Computed values

Q: What does DFT-PBEsol give for Mg2Pb3S3Se2 (space group R-3m) (remark: doubtful)?
A: The mean electronic relative permittivity is 11.47, the mean lattice thermal conductivity at 300 K is 1.243 W/(m K), the lattice thermal conductivity across the c axis at 300 K is 1.275 W/(m K), the lattice thermal conductivity along the c axis at 300 K is 1.178 W/(m K), the mean lattice thermal conductivity at 300 K with a single isotope of each element is 1.247 W/(m K) and the long-wavelength refractive index (mean over directions) is 3.387.

Task: estimate the DFT-r2SCAN result for WCr2 (space group Fd-3m).
Answer: formation energy 0.27 eV per atom

Q: What does OFR2 give for tetragonal TiCu2Ga (space group P4/mmm)?
A: The density of states within about 0.2 eV of the Fermi level is 0.943 states/eV per atom and the mean Fermi velocity is 3.260 10⁵ m/s.

Task: estimate the DFT-r2SCAN result for cubic Ni3Si (trinickel silicide) (space group Pm-3m) (-1% axial strain in the [110] direction).
Answer: lowest optical phonon at the zone centre (negative if imaginary) 211.5 cm⁻¹

Task: estimate the DFT (LDA) result for monoclinic Bi4Te4SeS (space group P2/m).
Answer: volume 30.4 Å³ per atom

Q: What does HSE06+D3 give for monoclinic Te2AsPI2 (space group Pm)?
A: The highest zone-centre vibration of the computed cell is 299.0 cm⁻¹ and the energy of mixing from TeAsI and TePI in the P3m1 structure is -2.517 meV/atom.

Q: What does DFT (LDA) give for HfScNi4Si4 (space group Cmmm)?
A: The formation energy is -0.86 eV per atom.

Task: estimate the DFT-PBEsol result for hcp silver (space group P63/mmc).
Answer: density of states within about 0.2 eV of the Fermi level 0.281 states/eV per atom and mean Fermi velocity 13.36 10⁵ m/s

Q: What does DFT-r2SCAN give for orthorhombic Cu2ZnPbS2Se2 (space group Fmm2) (at the lattice parameters of Cu2ZnGeS2Se2)?
A: The mean distance to the nearest neighbour is 2.293 Å and the mean distance from the Pb site to its 4 nearest neighbours is 2.580 Å.

Task: estimate the PBEsol+D3(BJ) result for tetragonal CsMg4Bi3 (space group P4/mmm).
Answer: hole mass (harmonic mean over directions) 0.126 m_e, shear modulus (Hill average) 17.64 GPa, Young's modulus (Hill average) 43.56 GPa, elastic constant C11 60.79 GPa and elastic constant C12 12.96 GPa

Q: What does PET-OMAD-S+D3(BJ) (machine-learned potential) give for rhombohedral GePTe3 (space group R-3) ((0001) in-plane biaxial strain of +3%, no out-of-plane cell relaxation)?
A: The energy relative to the unstrained cell is 14.06 meV/atom and the mean in-plane stress, positive in tension is 2.897 GPa.

Q: What does GFN1-xTB (tight binding) give for trigonal SnSi5 (space group P3m1) (remark: without LO-TO splitting)?
A: The highest zone-center phonon is 467 cm⁻¹.

Q: What does DFT (LDA) give for VCo2Zn (space group P4/mmm)?
A: The lowest optical phonon at the zone centre (negative if imaginary) is 180.6 cm⁻¹.

Task: estimate the DFT-r2SCAN result for hexagonal LaScNi4In2 (space group P-6m2) (at the lattice parameters of LaYNi4In2).
Answer: calculated band gap 0.00 eV

Task: estimate the r2SCAN+D3(BJ)-ATM result for rhombohedral In2Ga3P4Sb (space group R3m).
Answer: formation energy -0.34 eV per atom

Task: estimate the DFT-HSE06 result for Y2IrSi (space group Amm2).
Answer: volume 22.0 Å³ per atom

Task: estimate the DFT-PBEsol result for cubic NiAlP (space group F-43m).
Answer: elastic constant C44 78.64 GPa, Poisson's ratio (Hill average) 0.345, longitudinal speed of sound in a polycrystal 6.684 km/s, transverse speed of sound in a polycrystal 3.248 km/s and elastic Debye temperature 458.3 K

Q: What does rev-vdW-DF2 give for trigonal LuGeTe3 (space group P-31m)?
A: The lowest optical phonon at the zone centre (negative if imaginary) is 66.45 cm⁻¹.

Q: What does M06-SX give for cubic Ta3NbCo4Si4 (space group P-43m)?
A: The calculated band gap is 1.94 eV.

Q: What does DFT-r2SCAN give for ε-iron?
A: The density is 9.395 g/cm³, the mean distance to the nearest neighbour is 2.381 Å, the lattice constant a is 2.435 Å, the lattice constant c is 3.844 Å and the mean distance from the Fe site to its 12 nearest neighbours is 2.408 Å.
Measurements on Fe (cubic) find a density of 7.9 g/cm³.

Q: What does r2SCAN+rVV10 give for rhombohedral Ca2LaTaO6 (space group R-3) ((0001) biaxial strain, ε = -1.6%)?
A: The energy relative to the unstrained cell is 7.488 meV/atom and the mean in-plane stress, positive in tension is -5.282 GPa.

Q: What does DFT-PBEsol give for rhombohedral Ca2PtBi3 (space group R32)?
A: The volume is 28.3 Å³ per atom.

Task: estimate the PET-MAD-S 1.6 (machine-learned potential) result for Mg4InSn (space group P4/mmm).
Answer: lowest optical phonon at the zone centre (negative if imaginary) 83.77 cm⁻¹

Task: estimate the HSE03 result for tetragonal Ba2ZnAl7 (space group P-4m2).
Answer: volume 23.3 Å³ per atom